DFT results

At the r2SCAN level, tetragonal Sc4Mg3Ag3 (P4mm, No. 99) shows a ρ_calc of 4.59 g/cm³, a decomposition energy (negative if stable) of 9 meV atom⁻¹, a cohesive energy E_c of 3.15 eV/atom and a DOS at E_F of 0.60 per eV per atom.
At the r2SCAN level, InVO4 (Cmcm) shows a total magnetic moment per atom of 0.0 μB/atom.
At the r2SCAN+rVV10 level, rhombohedral ScC3Bi4 (R3m, No. 160) shows an average volume per atom of 23 Å³/atom.
According to r2SCAN, the (02-21) surface of IrTeO6 (R-3) has an electron work function of 6.3 eV.
At the r2SCAN+rVV10 level, wurtzite LiBr shows a lowest principal piezoelectric d coefficient (E ∥ polar axis) of -9.1 pC/N, a maximum thickness-shear electromechanical coupling coefficient k² of 11.1 %, a max. clamped-film piezoelectric constant e31,f of 0.31 C m⁻² and a maximum energy harvesting figure of merit e31,f²/ε of 2.1 GPa.
At the r2SCAN level, NbOF (P21/c) (no spin) shows a ΔE_f of -2.6 eV/atom.
According to r2SCAN, tetragonal LaCo9Si4 (I4/mcm, No. 140) has a ΔE_f of -0.4 eV/atom.
At the r2SCAN+U+rVV10 level, monoclinic Bi2NiO5 (P21/c, No. 14) shows a ΔE_f of -1.2 eV/atom.
According to r2SCAN+rVV10, rhombohedral CuNi4Se5 (R3m, No. 160) has an average volume per atom of 17 Å³/atom.
At the HSE06 level, orthorhombic Cd2Zn5Fe2S10 (Pma2, No. 28) shows a theoretical bandgap of 1.3 eV.
At the r2SCAN level, hexagonal YMn3Cu2 (P6/mmm, No. 191) shows an average volume per atom of 17 Å³/atom.
At the r2SCAN level, orthorhombic Ti5Si2O (Cmcm, No. 63) shows a total magnetic moment per atom of 0.0 μB/atom.
At the r2SCAN+rVV10 level, triclinic Y2IrSe5 (P-1, No. 2) (nonmagnetic calculation) shows a ρ_calc of 7.18 g/cm³, a cohesive energy E_c of 5.01 eV/atom and a DOS at E_F of 0.542 per eV per atom.
At the r2SCAN level, rhombohedral Cr3Co7Ga6 (R-3m, No. 166) shows an average volume per atom of 12 Å³/atom.
According to r2SCAN, orthorhombic SrY2ZnO5 (Pnma, No. 62) has a ρ_calc of 5.28 g/cm³, a decomposition energy (negative if stable) of 204 meV atom⁻¹ and a cohesive energy E_c of 5.84 eV/atom.
At the r2SCAN level, orthorhombic NaZnBi6 (Amm2, No. 38) shows a ρ_calc of 8.25 g/cm³, a decomposition energy (negative if stable) of 106 meV atom⁻¹, a cohesive energy E_c of 2.03 eV/atom and a DOS at E_F of 0.36 per eV per atom.
According to LDA, Ti5Fe3Rh5Sn5 (I-4m2) has a theoretical bandgap of 0.0 eV.
At the r2SCAN+rVV10 level, the tetragonal Co2SnBr6(1 0 0) surface (I4mm, No. 107) shows a surface energy per unit area of 0.2 J/m2.
At the r2SCAN level, orthorhombic BaAu2SnS4 (Pban, No. 50) shows an average volume per atom of 27 Å³/atom.
According to r2SCAN+rVV10, triclinic Au2SbSe3 (P-1, No. 2) has a ΔE_f of -0.1 eV/atom.
According to r2SCAN, tetragonal CoNi2Cu2 (P4/nmm, No. 129) has a bulk modulus K of 196 GPa.
According to r2SCAN, tetragonal SrRh2Ge4 (P4/mmm, No. 123) has a ΔE_f of -0.4 eV/atom.
At the r2SCAN level, orthorhombic AgScMoO5 (P212121, No. 19) shows a ΔE_f of -2.3 eV/atom.
According to r2SCAN, orthorhombic SrInAlO4 (Pna21, No. 33) has an average volume per atom of 15 Å³/atom.